crystal	symmetry	system	theory	remark	result
a-Ga-Zn-O (cation ratio Ga:Zn = 1:2)	-	Zn atom (neighbours O at 1.96, 1.99, 2.04 and 2.17 Å; nearest metal Zn at 3.00 Å; 2.27 Å from the defect) at interstitial H (charge +1; as a hydroxyl; nearest metals Zn at 2.3 Å, Zn at 2.5 Å, Ga at 2.6 Å, Zn at 2.8 Å and Zn at 2.9 Å)	HSE06 ΔSCF on r²SCAN geometries	not checked against measurements; a learned potential made the glass; without the cell's charged background, about 0.2 eV higher per unit of positive charge	core-level Zn 2p binding-energy shift (relative to its element's mean in the defect-free film) 0.12 eV
non-crystalline In–Ga–Zn oxide with [In]:[Ga]:[Zn] = 2:3:1	-	O atom (bonded to 1 In, 1 Ga and 2 Zn at 1.86 to 2.29 Å), no defects, quench #5	r²SCAN with semicore states	such values missed their lab check; a learned potential made the glass	quadrupole coupling C_Q of ¹⁷O 1.97 MHz
thermal ALD of CoSi on Co/Si-terminated CoSi(100) from Co(iPr-amd)2, then SiH2Cl2	-	doses: 10 Pa for 2 s then 100 Pa for 10 s, with 5 s purges, iPr-amd: N,N'-diisopropylacetamidinate	a mean-field microkinetic model on r²SCAN+rVV10//rev-vdW-DF2 (worse than guessing on published processes)	this model missed its lab check; growth from the precursor alone may be false; the precursor already loosens a ligand as it lands; the model has no sink for the precursor's carbon, so any that stays limits growth; some by-products' volatility is assumed; the precursor may be bound too weakly, as this method favours another spin; the slab's lower magnetic state isn't used; no growth of CoSi, with solid Si3N4 favoured; that may be false, as this functional puts deposition too far uphill	net Co growth per cycle (200 °C) 0.00 atoms/nm²; net Si growth per cycle (200 °C) 0.00 atoms/nm²
a-In-Ga-O (cation ratio In:Ga = 3:1)	-	O atom (bonded to 3 In and 1 Ga; 3.82 Å from the defect) at interstitial H (charge +1; as a hydroxyl; nearest metals Ga at 2.5 Å, In at 2.5 Å, Ga at 2.7 Å, In at 2.7 Å and Ga at 3.0 Å)	DFT-r2SCAN	such values missed their lab check; a learned potential made the glass; includes a lasting rearrangement of the glass	quadrupole coupling C_Q of ¹⁷O -2.98 MHz; field-gradient asymmetry η 0.10
clean MgO(100) slab	-	Cl atom (in Cl3Ti; bonded to Ti; Cl-Ti 2.21 Å) of the adsorbed product of the step TiCl4 → TiCl3* + Cl*, adsorbed at a surface density of 0.71 × 10¹⁴ per cm²	PBEsol ΔSCF on r²SCAN+rVV10 geometries	its lab check passed, but had no case like this; the product may have lower forms	core-level Cl 2p3/2 binding energy (from the vacuum level of the adsorbate-free surface, calibrated to one measured line) 203.33 eV
ordered AlSb0.5As0.5	P-4m2, No. 115	Ag substitutional on Al, ordered phase of the alloy	DD-RSH-CAM	spin-orbit coupling matters here, and is left out; less sure for a partly filled d or f shell; a less sure level	transition level above valence band (0/-1) 0.57 eV; transition level below conduction band (0/-1) 0.85 eV
BeCu	Pm-3m, No. 221	mode I cleavage on (211), copper and beryllium in the top layer of each fracture surface, split between planes spaced 1.09 Å apart	PBEsol on rescaled r²SCAN geometries	not checked against measurements	relaxed work of separation (both faces together, in the 1×1 cell) 4.50 J/m²; rigid work of separation (both faces together, unrelaxed) 4.88 J/m²; peak traction (in rigid separation, estimated at r2SCAN's peak opening) 28.9 GPa
α-cristobalite SiO2(101) with 4.9 Q3 silanols (single Si-OH) per nm²	-	reaction O-VOCl2* + H2O → O-VCl2(OH)2* (addition across a double bond; following O-H* + VOCl3 → O-VOCl2* + HCl; the grafted V is bonded to one O of the surface), lateral cell area of 1.63 nm²	transition-state theory on ωB97M-V//r²SCAN+rVV10	not checked against measurements	log10 of the rate constant of crossing the barrier in s⁻¹ (from the adsorbed state, 300 °C) -0.4; log10 of the rate constant of crossing the barrier in s⁻¹ (from the adsorbed state, 400 °C) 1.3
amorphous HfO2 on monolayer WS2	-	O atom (bonded to 3 Hf at 1.98 to 2.20 Å; 2.4 Å from the defect's centre; 2.6 Å into the amorphous HfO2 from the interface) at an O dangling bond (backed by three Hf) (charge -1; 1.6 Å into the amorphous HfO2 from the interface) in a stack	r²SCAN ΔSCF on HSE06+D3(BJ) geometries	atoms' shifts narrowly missed their lab check; one small model of the interface	core-level O 1s binding-energy shift (relative to the mean line inside the amorphous HfO2 without the defect) -0.64 eV
clean TiN(100) after replacing N with 2 O at 5.6 nm⁻²	-	recoil ejection of Ti from the surface, kick along the outward normal to the Ti atom, which has 1 Ti-N and 4 Ti-O bonds to the surface and is outermost, 0.71 nm² cell at 0 K, one trajectory after a recoil of 14.67 eV	r²SCAN molecular dynamics	-	gain in potential energy (at 79.63 fs) 10.65 eV; gain in potential energy (at 99.28 fs) 11.63 eV; gain in potential energy (at 121.73 fs) 12.46 eV
amorphous Y2Si2O7	-	reaction Si-O + NH3 → Si-NH2 + H-O of one molecule with one Si-O bond, at one 1.65 Å bond picked for a low product, with the attacked Si bonded to 4 O, and the leaving O to 1 Si and 2 Y at angles of 92° and 122° to the bond	PBE0-D3(BJ) on r²SCAN+rVV10 geometries	barely checked against measurements; a learned potential made the glass; other bonds change too; probably about 0.2 eV too low, to judge by coupled cluster on molecules; the search is unsure in glasses with a metal	transition-state energy (relative to the free gas and the empty glass) 1.95 eV
non-crystalline In–Ga–Zn oxide with [In]:[Ga]:[Zn] = 4:1:1	-	O atom (bonded to 4 In; 2.55 Å from the defect) at interstitial H (charge -1; as a hydroxyl; nearest metals In at 2.4 Å, Ga at 2.5 Å, In at 2.5 Å, In at 2.6 Å and Zn at 2.7 Å)	DFT-r2SCAN	such values missed their lab check; a learned potential made the glass; it may ionize in a larger cell; metals trap two of the electrons, and in HSE06 such forms are almost never as stable as charge +1; includes a lasting rearrangement of the glass	quadrupole coupling C_Q of ¹⁷O 2.95 MHz; field-gradient asymmetry η 0.65
tetragonal rutile tin(IV) oxide	-	Os substitutional on Sn, charge +1, spin 3/2, about D2h symmetry, nucleus: O with 1 Os at 1.98 Å and 2 Sn at 2.12 Å, 1.98 Å from the atom with the most spin, mean of 2 alike	r²SCAN on HSE06 geometries	in a test radical the isotropic part was over 25% off the all-electron value	isotropic ¹⁷O hyperfine coupling a -4.45 MHz; axial ¹⁷O hyperfine coupling b (A∥ = a + 2b) -3.84 MHz
reaction intermediate for cleavage of the Ga–N bond in GaCl2(H2O)-NHGa(OH)2(H2O) (GaN cluster model) by HCl in aqueous solution	-	3 further explicit waters, etchant at 1 mol/L, its parts already together, a path on which the metal first binds the new group; at this point: with the bond whole and a new group other than water on the metal	B3LYP-D4/C-PCM	-	Ga-N distance (bond to the leaving group) 1.960 Å
acid hydrolysis of the Si–O bond in the SiO2 cluster model Si(OH)2F-OSi(OH)3 by aqueous H3O⁺	-	extra explicit waters: 4, etchant: 1 M, mechanism: associative	ωB97M-V/SMD//B3LYP-D4	this method missed its lab check; probably too high, as the hydronium must stay beside the bond	Gibbs energy of the product complex relative to the separated reactants (25 °C) 41.9 kJ/mol
aqueous-phase H3PO4 attack cleaving the B–O linkage of a B(OH)2-OSi(OH)3 cluster representing borosilicate glass	-	etchant at 1 mol/L, no additional explicit waters, associative path	ωB97M-V/C-PCM//B3LYP-D4	this method missed its lab check	Gibbs energy barrier at 25 °C (largest rise from the reactants or any minimum reached first) 50.2 kJ/mol; log10 of the Eyring rate per bond in s⁻¹ (25 °C, 1 mol/L of etchant) 4.0